Crystal; Space group; Theory; Hill shear modulus [GPa]; E_VRH [GPa]; Isotropic Poisson ratio (VRH); Polycrystalline longitudinal elastic wave velocity v_l [km/s]; Speed of sound (shear waves, polycrystal) [km/s]; Debye characteristic temperature from elastic data [K]
GaSrSi; Pmmm; MACE-MPA-0 (machine-learned potential); 36.75; 89.23; 0.214; 4.865; 2.934; 334.6